| Formula | Symmetry | System | Method | Remark | Result |
|---|---|---|---|---|---|
| InGaZnO4 | P2/m | Li_Zn–Sn_In complex, Ga and Zn ordered in rows, charge 0, on the In site with 6 O at 2.17 to 2.23 Å, atom: Sn with 6 O at 2.05 to 2.14 Å, part of the defect | HSE06 ΔSCF on r²SCAN geometries | such values missed their lab check, which had only other elements | Sn 3d BE shift referenced to the tin-on-gallium defect with charge +1 -0.65 eV |
| HCl + In(OH)2(OIn(OH)2(H2O))(H2O) → InCl(OH)2(H2O) + In(OH)3(H2O) in aqueous solution | - | undissociated species, c = 1 mol/L, pure H2O as implicit solvent only | ωB97M-V/SMD//B3LYP-D4 | checked against only a few measurements | change in Gibbs energy on reaction at 25 °C -58.9 kJ/mol; electronic energy of reaction -35.7 kJ/mol |